First-principles data

## a-InGaZnO₄ (cooling rate 270 K/ps), O atom (bonded to 2 Ga and 2 Zn; 3.63 Å from the defect) at an O vacancy (charge 0; the missing O was bonded to 1 In and 2 Zn; nearest metals Zn at 1.7 Å, Zn at 1.7 Å, In at 2.5 Å, Ga at 3.6 Å and Zn at 3.6 Å)
HSE06 on r2SCAN geometries results
remark: such values missed their lab check; a learned potential made the glass; the sign means little, as η is near 1
quadrupole coupling C_Q of ¹⁷O: 4.00 MHz